First-principles data

Within r2SCAN+rVV10, Fd-3m ScNi2(100) on R-3m CdCl2(0001) is found to have a shortest interatomic distance across the interface of 2.36 Å and an interface dipole Δ of 0.197 eV.

Within r2SCAN+rVV10, the orthorhombic PtSi (101)/cubic SiGe (110) interface is found to have a shortest interatomic distance across the interface of 2.38 Å and an interface dipole Δ of 0.0310 eV.